First-principles data

r2SCAN+rVV10 run on silanol-terminated alpha-cristobalite SiO2 (101) surface, 4.9 OH nm⁻², all single silanols, etch step (*O)2Si(OH)2 + H2O(g) + H2O(g) → (*O)Si(OH)3 + *OH + H2O(g) (H2O breaking the Si-O back bond, with a second H2O as the proton's relay; once the site has reacted with 1 H2O), A = 1.63 nm² per surface cell (remark: this method missed its lab check on barriers; a higher saddle may lie on the way) finished: activation barrier (from the adsorbed state) = 1.24 eV, transition-state energy (relative to the separated reactants) = -0.20 eV, reverse barrier (from the adsorbed products) = 0.69 eV
RPBE//r2SCAN+rVV10 run on H-terminated Si(100)-(2×1) (one H per dimer atom), etch step (*Si)2(*SiH)Si(CH3) + HCl(g) → (*Si)2SiCl(CH3) + *SiH2 (HCl breaking the Si-Si dimer bond), 1.18 nm² slab model (remark: r2SCAN+rVV10 missed its lab check on barriers) finished: activation barrier (from the adsorbed state) = 1.50 eV, transition-state energy (relative to the separated reactants) = 1.56 eV, reverse barrier = 1.47 eV, overall barrier (largest rise from any state to a later one) = 1.56 eV
HSE06-D3(BJ)//r2SCAN+rVV10 run on amorphous MoO3 with 4.1 OH per nm² (a model of molybdenum's native oxide), carrying the product of O-H* + MoO2Cl2 → O-MoO2Cl* + HCl, reaction MoO2Cl* + H2 → (MoO2Cl·H2)* (with its H-H bond parted), 1.46 nm² cell (remark: not checked against measurements; a structure isn't fully relaxed; one patch of a glass that a learned potential made; the path was followed in a higher electronic state; the precursor's own reaction is doubtful) finished: activation barrier (from the adsorbed state) = 1.74 eV, transition-state energy (relative to the separated reactants) = 1.70 eV
optB88-vdW//r2SCAN+rVV10 run on TiN (100), bare, reaction IMe → C5H8N2* (in which its C bonds to the surface's N; IMe = 1,3-dimethylimidazol-2-ylidene), slab cell with a surface area of 1.16 nm² (remark: r2SCAN+rVV10 missed its lab check on barriers) finished: activation barrier (from the adsorbed state) = 0.85 eV, transition-state energy (relative to the separated reactants) = -0.68 eV
RPBE//r2SCAN+rVV10 run on Ru(0001)-(2×2)-O surface (0.25 ML, hcp sites), reaction RuCp2 → Ru(C5H5)* + C5H5* (dissociative adsorption), lateral cell area of 1.01 nm² (remark: r2SCAN+rVV10 missed its lab check on barriers; a higher saddle may lie on the way; the saddle covers only part of the step) finished: activation barrier (from the adsorbed state) = 1.78 eV, transition-state energy (relative to the separated reactants) = 2.20 eV, reverse barrier = 0.55 eV, overall barrier (largest rise from any state to a later one) = 2.20 eV
ωB97M-V//r2SCAN+rVV10 run on H/Si0.5Ge0.5(100)-(2×1) (two H per dimer, one on each atom), reaction Ge-H* + Si2H6 → Ge-SiH2(SiH3)* + H2, slab cell with a surface area of 1.22 nm² (remark: r2SCAN+rVV10 missed its lab check on barriers; one random arrangement of the alloy) finished: activation barrier (from the adsorbed state) = 2.28 eV, transition-state energy (relative to the separated reactants) = 1.78 eV
RPBE//r2SCAN+rVV10 run on W(110) with 3.5 Cl per nm² on its terrace, etch step *WOCl2 + *Cl → WOCl3(g) (the W is an adatom, and takes Cl from the terrace), 1.13 nm² cell (remark: not checked against measurements; a higher saddle may lie on the way) finished: activation barrier = 0.66 eV
rev-vdW-DF2//r2SCAN+rVV10 run on hydroxylated m-ZrO2(-111) with 4.5 bridging OH/nm², reaction C3H9OSi* + H2 → C3H10OSi + H* at a full inhibitor layer of (dimethylamino)trimethylsilane (bound by SiMe3(NMe2) + H* → SiC3H9* + C2H7N; 3.0 per nm²), slab cell with a surface area of 1.33 nm² (remark: r2SCAN+rVV10 missed its lab check on layers' densities and losses; a higher saddle may lie on the way; a lower path may exist) finished: activation barrier (from the adsorbed state) = 1.18 eV, transition-state energy (relative to the separated reactants) = 1.14 eV
HSE06-D3(BJ)//r2SCAN+rVV10 run on otherwise clean Si(001)-2×1, with one Sn atom just under the site, reaction Cl* + H* → HCl(g) (recombinative desorption) at the two atoms of one dimer (Si-Cl and Si-H), 2.36 nm² cell (remark: r2SCAN+rVV10 missed its lab check on barriers; the saddle may be that of another motion) finished: activation barrier = 2.49 eV, reverse barrier (from the adsorbed products) = 0.01 eV, overall barrier (largest rise from any state to a later one, desorption included) = 2.79 eV
HSE06-D3(BJ)//r2SCAN+rVV10 run on a-HfO2 with a surface OH coverage of 6.7 per nm², reaction C3H7Cl2Si* + H2O → C3H8Cl2OSi + H* at a full inhibitor layer of trichloro(propyl)silane (bound by Si(nPr)Cl3 + H* → SiC3H7Cl2* + HCl; 2.5 per nm²), slab cell with a surface area of 1.19 nm² (remark: r2SCAN+rVV10 missed its lab check on layers' densities and losses; a higher saddle may lie on the way; a lower path may exist; one patch of a glass that a learned potential made; other bonds change too) finished: activation barrier (from the adsorbed state) = 1.59 eV, transition-state energy (relative to the separated reactants) = 0.89 eV
r2SCAN+rVV10 run on otherwise hydrogen-terminated germanium (001)-2×1 surface in which the first atom shares its dimer with one phosphorus atom, reaction Cl* + H* → HCl(g) (recombinative desorption) at neighbouring atoms of two dimers in one row (Ge-Cl and Ge-H), P site unoccupied by H, 2.56 nm² periodic cell (remark: this method missed its lab check on barriers; no saddle was found) finished: activation barrier = 2.25 eV
rev-vdW-DF2//r2SCAN+rVV10 run on a-Al2O3 with a surface OH coverage of 7.2 per nm², reaction Mo(C6H6)2 → Mo(C6H6)* + C6H6 at a full inhibitor layer of acetylacetone (enol) (bound by Hacac + OH* → C5H7O2* + H2O; 3.6 per nm²), slab cell with a surface area of 1.11 nm² (remark: not checked against measurements; a higher saddle may lie on the way; from a constrained structure, not a true saddle; one patch of a glass that a learned potential made; the slab has a lower form) finished: activation barrier (from the adsorbed state) = 4.74 eV
rev-vdW-DF2//r2SCAN+rVV10 run on otherwise H-terminated 4H-SiC(000-1) with bilayer steps, reaction SiCl2(g) + CH3* → CH2(SiHCl2)* (insertion in a surface bond) at a surface Si atom at a step's edge, Si-H at a neighbouring site, 2.62 nm² periodic surface cell (remark: not checked against measurements) finished: activation barrier (from the adsorbed state) = 2.11 eV, transition-state energy (relative to the separated reactants) = 1.46 eV, reverse barrier = 3.07 eV, overall barrier (largest rise from any state to a later one) = 2.11 eV
rev-vdW-DF2 on r2SCAN+rVV10 geometries run on amorphous silicon oxycarbide with 9% C and no H (modelled as Si42C10O64), reaction Si-O + H2O → Si-OH + H-O of one molecule with one Si-O bond, at the bond with the lowest transition state found (remark: barely checked against measurements; the glass is a bond-switching model; probably about 0.2 eV too low, to judge by coupled cluster on molecules) finished: activation barrier (from the molecule's lowest state beside the bond) = 0.46 eV
rev-vdW-DF2//r2SCAN+rVV10 run on amorphous Si3N4 with surface densities of 4.3 NH2 and 4.3 NH per nm², reaction [C4H10N]H* + RuO4 → [C4H10N]ORuO2(OH)* at a full inhibitor layer of butylamine (bound by BuNH2 → C4H11N*; 1.7 per nm²), less one molecule per cell,, slab cell with a surface area of 1.16 nm² (remark: not checked against measurements; a higher saddle may lie on the way; a lower path may exist; an unconfirmed saddle; its edge-sharing tetrahedra may be unusually reactive; one patch of a glass that a learned potential made; the adsorbed precursor is ionized, so this holds only at about one per cell; the slab has a lower form) finished: activation barrier (from the adsorbed state) = 1.00 eV
HSE06-D3(BJ)//r2SCAN+rVV10 run on H-terminated Ge(100)-(2×1) (one H per dimer atom), etch step (*Ge)2(*GeH)GeH + H2(g) → (*Ge)2GeH2 + *GeH2 (H2 breaking the Ge-Ge dimer bond), 1.28 nm² slab model (remark: r2SCAN+rVV10 missed its lab check on barriers) finished: activation barrier (from the adsorbed state) = 2.07 eV, transition-state energy (relative to the separated reactants) = 2.03 eV, reverse barrier = 2.08 eV
HSE06-D3(BJ)//r2SCAN+rVV10 run on otherwise adsorbate-free GaAs(110) surface, reaction H2(g) + CH3* → H* + CH4(g) (exchange with a surface group; the molecule's H atom bonds to the surface group's C atom, and the rest of the molecule stays on the surface) at a surface Ga atom, As-H at a neighbouring site, 1.35 nm² periodic surface cell (remark: not checked against measurements) finished: activation barrier (from the adsorbed state) = 1.43 eV, transition-state energy (relative to the separated reactants) = 1.31 eV, reverse barrier (from the adsorbed products) = 1.56 eV, overall barrier (largest rise from any state to a later one, desorption included) = 1.43 eV
optB88-vdW//r2SCAN+rVV10 run on pristine Mo(110), reaction AlEt3 → AlEt2* + Et* (AlEt3 = triethylaluminium), slab cell with a surface area of 1.12 nm² (remark: r2SCAN+rVV10 missed its lab check on barriers) finished: activation barrier (from the adsorbed state) = 0.12 eV, transition-state energy (relative to the separated reactants) = -2.07 eV
rev-vdW-DF2//r2SCAN+rVV10 run on Si(001)-(2×1):H with one As atom immediately below the reaction site, which is itself not part of the H coverage, reaction Cl* + H* → HCl(g) (recombinative desorption) at neighbouring atoms of two dimers in one row (Si-Cl and Si-H), lateral cell area of 2.36 nm² (remark: r2SCAN+rVV10 missed its lab check on barriers) finished: activation barrier = 1.89 eV, reverse barrier (from the adsorbed products) = 0.12 eV, overall barrier (largest rise from any state to a later one, desorption included) = 2.03 eV
r2SCAN+rVV10 run on hydroxylated (0001) surface of wurtzite-type ZnO, bearing 5.6 bridging OH groups per square nanometre, reaction O-H* + InMe3 → O-InMe2* + CH4 (first ligand exchange), lateral cell area of 1.08 nm² (remark: this method missed its lab check on barriers; the polar slab has an unscreened field) finished: activation barrier (from the adsorbed state) = 0.79 eV, transition-state energy (relative to the separated reactants) = -0.58 eV, reverse barrier (from the adsorbed products) = 1.67 eV
r2SCAN+rVV10 run on a-Si:H with 10 at.% H (H12Si108 model), reaction Si-Si + H2 → Si-H + H-Si of one molecule with one Si-Si bond, single site chosen for low TS energy: bond length 2.37 Å, attacked Si bound to 4 Si, leaving Si bound to 4 Si at 84°, 121° and 131° to the reacting bond (remark: barely checked against measurements; a learned potential made the glass; other bonds change too; probably about 0.2 eV too low, to judge by coupled cluster on molecules; the highest of 2 saddles; a higher saddle may lie on the way) finished: activation barrier (from the molecule's lowest state beside the bond) = 0.84 eV
HSE06-D3(BJ)//r2SCAN+rVV10 run on H-covered InN(0001)-(2×2) surface with N adatoms, reaction Mg(C5H5)2(g) + H* → MgC5H5* + C5H6(g) (exchange with a surface group; the molecule's C atom bonds to the surface group's H atom, and the rest of the molecule stays on the surface) at a surface N adatom, lateral cell area of 1.30 nm² (remark: not checked against measurements; a barrierless path may exist; a higher saddle may lie on the way; the saddle covers only a later part of the step) finished: activation barrier (from the adsorbed state) = 1.63 eV, transition-state energy (relative to the separated reactants) = 0.18 eV, reverse barrier (from the adsorbed products) = 0.36 eV, overall barrier (largest rise from any state to a later one, desorption included) = 2.06 eV
rev-vdW-DF2//r2SCAN+rVV10 run on pristine Ir(111), reaction MoOCl4 → MoOCl3* + Cl*, slab cell with a surface area of 1.02 nm² (remark: r2SCAN+rVV10 missed its lab check on barriers; a lower, reacted state exists; other bonds change too; the adsorbed molecule has a nearly broken bond) finished: activation barrier (from the adsorbed state) = 0.18 eV
rev-vdW-DF2//r2SCAN+rVV10 run on amorphous WO3 with an OH density of 4.1 nm⁻², as a model of native W oxide, reaction butanal → C4H7O* + H* (as an enolate), slab cell with a surface area of 1.46 nm² (remark: r2SCAN+rVV10 missed its lab check on barriers; a lower path may exist; one patch of a glass that a learned potential made) finished: activation barrier (from the adsorbed state) = 1.29 eV, transition-state energy (relative to the separated reactants) = 0.30 eV
PBE0-D3(BJ) on r2SCAN+rVV10 geometries run on hydrogenated amorphous silicon carbonitride (SiCN:H) with 39% H (modelled as Si36N22C28H54), reaction Si-N + H2S → Si-SH + H-N of one molecule with one Si-N bond, at the bond with the lowest transition state found (remark: barely checked against measurements; the glass is a bond-switching model; probably about 0.2 eV too low, to judge by coupled cluster on molecules; not counting bonds whose product is barely a minimum; the attacked bond doesn't fully break; a higher saddle may lie on the way) finished: activation barrier (from the molecule's lowest state beside the bond) = 0.54 eV
r2SCAN+rVV10 run on clean Si(001)-(2×1) with one top-layer P neighbour that is not bonded to the reaction site, at the nearest like site, reaction SiH4(g) → SiH3* + H* (dissociative adsorption) at the two atoms of one dimer (bare Si and bare Si), lateral cell area of 2.36 nm² (remark: this method missed its lab check on barriers) finished: activation barrier (from the adsorbed state) = 0.22 eV, transition-state energy (relative to the separated reactants) = -0.13 eV, reverse barrier = 2.19 eV, overall barrier (largest rise from any state to a later one) = 0.22 eV